{"compound": "rhombohedral Y2ScAlO6", "space_group": "No. 148", "system": "under uniaxial strain of -0.8% in the [0001] direction", "method": "PBE0", "theoretical band gap [eV]": 6.9}
{"compound": "Sr5Cu", "space_group": "P4/mmm", "method": "r2SCAN", "theoretical band gap [eV]": 0.0}
{"compound": "trigonal ZrSe2O6", "space_group": "No. 164", "system": "under biaxial strain of -3% in the (0001) plane", "method": "DSH", "theoretical band gap [eV]": 6.7}
{"compound": "tetragonal PtCoCu6", "space_group": "No. 123", "system": "under biaxial strain of +1.6% in the (001) plane", "method": "PBEsol", "theoretical band gap [eV]": 0.0}
{"compound": "orthorhombic ordered Ni2Si0.5Ge0.5", "space_group": "No. 31", "method": "PBEsol", "theoretical band gap [eV]": 0.0}
{"compound": "monoclinic Pb3Hg3S2Se4", "space_group": "No. 8", "method": "rMS-RPBEl", "theoretical band gap [eV]": 0.5}
{"compound": "rhombohedral Zr2Ru3Ni", "space_group": "No. 166", "method": "HSE06", "theoretical band gap [eV]": 0.0}
{"compound": "rhombohedral TiSnPtSe6", "space_group": "No. 146", "system": "constrained to the TiSnPtS6 lattice", "method": "HSE06+D3(BJ)", "theoretical band gap [eV]": 0.6}
{"compound": "tetragonal VWMoPd", "space_group": "No. 107", "method": "HSE06", "theoretical band gap [eV]": 0.0}
{"compound": "C2H6Cl5SeTa", "space_group": "Cmc21", "method": "r²SCAN+D3(BJ)", "theoretical band gap [eV]": 2.5}
{"compound": "trigonal Cd2Hg3ZnS6", "space_group": "No. 156", "method": "PBEsol", "remark": "doubtful: the gap is so narrow that the bands may be crossed or inverted", "theoretical band gap [eV]": 0.1}
{"compound": "triclinic In2AlGaSe6", "space_group": "No. 1", "system": "under uniaxial strain of +0.75% in the [001] direction", "method": "HSE06", "theoretical band gap [eV]": 2.0}
{"compound": "rhombohedral VTi5Al2", "space_group": "No. 166", "method": "PBEsol+DMFT", "theoretical band gap [eV]": 0.0}
{"compound": "trigonal Ni7Cu2", "space_group": "No. 162", "system": "under 12 GPa pressure", "method": "LDA", "theoretical band gap [eV]": 0.0}
{"compound": "orthorhombic Zr2CdN", "space_group": "No. 63", "system": "constrained to the Zr2ZnN lattice", "method": "HSE06", "theoretical band gap [eV]": 0.0}
{"compound": "tetragonal ScCo2Ga2", "space_group": "No. 139", "method": "LDA (VWN)", "theoretical band gap [eV]": 0.0}